We ran DFT (r2SCAN) on Sc3Hf4 (P63/m) and found that its mean atoms-in-molecules (AIM) basin volume for Sc is 15.7 Å³ and its mean atoms-in-molecules (AIM) basin volume for Hf is 28.7 Å³.
When Sr3InCrO6 (R-3c) is calculated with r²SCAN+U, the mean atoms-in-molecules (AIM) basin volume for Sr is 16.1 Å³, the mean atoms-in-molecules (AIM) basin volume for In is 13.2 Å³, the mean atoms-in-molecules (AIM) basin volume for Cr is 7.6 Å³ and the mean atoms-in-molecules (AIM) basin volume for O is 13.8 Å³.
We ran r²SCAN+rVV10 on FrLiHgPo2 (Cmme) and found that its mean atoms-in-molecules (AIM) basin volume for Fr is 45.3 Å³, its mean atoms-in-molecules (AIM) basin volume for Li is 4.4 Å³, its mean atoms-in-molecules (AIM) basin volume for Hg is 32.5 Å³ and its mean atoms-in-molecules (AIM) basin volume for Po is 55.4 Å³.
We ran DFT (r2SCAN) on Ni2Rh3Pt8 (P-1) and found that its mean atoms-in-molecules (AIM) basin volume for Ni is 10.2 Å³, its mean atoms-in-molecules (AIM) basin volume for Rh is 13.7 Å³ and its mean atoms-in-molecules (AIM) basin volume for Pt is 15.7 Å³.
We ran DFT (r2SCAN) on Zn11Sn (I41/amd) and found that its mean atoms-in-molecules (AIM) basin volume for Zn is 14.9 Å³ and its mean atoms-in-molecules (AIM) basin volume for Sn is 24.8 Å³.
When Sr2Ag5Ga2 (P4/mmm) is calculated with DFT (r2SCAN), the mean atoms-in-molecules (AIM) basin volume for Sr is 18.8 Å³, the mean atoms-in-molecules (AIM) basin volume for Ag is 24.4 Å³ and the mean atoms-in-molecules (AIM) basin volume for Ga is 20.3 Å³.
When SrLa2Ga6 (P6/mmm) is calculated with DFT (r2SCAN), the mean atoms-in-molecules (AIM) basin volume for Sr is 19.8 Å³, the mean atoms-in-molecules (AIM) basin volume for La is 24.8 Å³ and the mean atoms-in-molecules (AIM) basin volume for Ga is 25.0 Å³.
When GaCr3Se5 (C2/m) is calculated with DFT (r2SCAN), the mean atoms-in-molecules (AIM) basin volume for Ga is 27.6 Å³, the mean atoms-in-molecules (AIM) basin volume for Cr is 10.7 Å³ and the mean atoms-in-molecules (AIM) basin volume for Se is 27.7 Å³.